Calculated properties

crystal & symmetry & case & method & remark & result \\
\hline
LuPdGe & Imm2 & r2SCAN structure, axes a < c < b & GGA-PBEsol & - & (ρ₀λ)_a, constant mean free path 15.0 ×10⁻¹⁶ Ω m²; (ρ₀λ)_b, constant mean free path 46.9 ×10⁻¹⁶ Ω m²; ρ₀λ product along c (constant mean free path approximation) 41.5 ×10⁻¹⁶ Ω m²; resistivity-mean free path product ρλ in the constant-λ approximation (from the orientationally averaged conductivity) 26.8 ×10⁻¹⁶ Ω m² \\
bare α-Al2O3(1-102) & - & surface Al atom (bonded to 5 O, and to N of the adsorbate; 0.2 Å below the adsorbate-free surface's top heavy atom) beside intact adsorbed aniline, coverage 0.82 per nm² & PBEsol ΔSCF on r²SCAN+rVV10 geometries & its calibration, in a metal, may not carry over & Al 2p3/2 BE (vs. E$_{vac}$ of the adsorbate-free surface, one-point calibration to experiment) 78.93 eV \\